Computed values

Formula & Case & Theory & Remark & Result \\
\hline
gas-phase dissociative electron attachment e⁻ + MeOCH2CH2OMe → CH3OCH2CH2⁻ (as loosely held pieces) + OCH3 & parent molecule: 1,2-dimethoxyethane & r2SCAN-D4//ωB97X-D3(BJ) & not checked against measurements & 0 K thermochemical threshold energy 2.28 eV \\
bare Cu(111) & reaction triazole → C2H2N3* + H* (by C-H scission; triazole = 1,2,4-triazole), 0.88 nm² cell & optB88-vdW//r2SCAN+rVV10 & r2SCAN+rVV10 missed its lab check on barriers & barrier height measured from the adsorbed state 1.31 eV; E$_{TS}$ relative to the separated reactants 0.50 eV \\